Calculated properties

Crystal	Symmetry	Case	Theory	Remark	Result
Nb₃ReSe₈	-	neutral V_Se (site 2 of 4) in a sheet, 36-atom supercell, elemental reference states	r²SCAN	doubtful: it includes the strain energy of another functional's geometry	formation energy 2.74 eV
HfPdCu (100) surface	I4mm, no. 107	8.4 Å thick film	GGA-PBEsol	-	density of states within about 0.2 eV of the Fermi level 0.740 states/eV per atom
Ca₃Zn (010) surface	Pnma, no. 62	14.9 Å thick film	r²SCAN	-	work function 2.65 eV
Ir₄Ni (100) surface	I4/m, no. 87	6.0 Å thick film	PBEsol+DMFT	-	largest lasting moment of a d shell in the paramagnet 0.139 μB; largest instantaneous moment of a d shell 1.066 μB; mass enhancement of the quasiparticles 1.108
WPt2	Immm	Na substituting for W, 1 in 9	GGA-PBEsol	-	density of states within about 0.4 eV of the Fermi level 0.537 states/eV per atom
Cs₂SnBr₄I₂	I4/mmm, no. 139	neutral I_Br, 36-atom supercell, elemental reference states	PET-OMAD-S (machine-learned potential)	-	formation energy 0.50 eV
SrMg₂PtSi (100) surface	I4mm, no. 107	6.6 Å thick film	SCAN+rVV10	-	work function 3.58 eV
Pt₅Ni₃	P4/mmm, no. 123	Cu_Ni (site 2 of 2), 16.7% Cu doping	GGA-PBEsol	-	density of states within about 0.4 eV of the Fermi level 1.380 states/eV per atom; spin polarisation near the Fermi level -27.16 %; net spin moment of the cell 6.478 μB; largest spin moment on one atom 0.793 μB